{"compound": "Si (Fd-3m) with Bi on 1.85% of the Si sites (9.2×10²⁰ cm⁻³)", "system": "periodic array of neutral dopants, at the undoped r2SCAN lattice, no spin-orbit coupling", "method": "LAK on r²SCAN geometries", "remark": "not checked against measurements", "VBM energy of the doped crystal relative to the pristine VBM, after alignment at the host cores [eV]": -0.014, "valence-band-edge spectral weight after doping [%]": 98, "fraction of the valence band edge state on bismuth [%]": 5.0, "CBM shift upon doping, with host-core alignment [eV]": -0.093, "CBM spectral weight [%]": 91, "proportion of the CBM wavefunction residing on Bi [%]": 6.0}